PBE0+SOC run on Fr3HCl2 in P-3m1 finished: theoretical band gap = 4.31 eV